| formula | symmetry | method | volume [Å³/atom] |
|---|---|---|---|
| Cs11K3 | Immm, No. 71 | r²SCAN | 113.8 |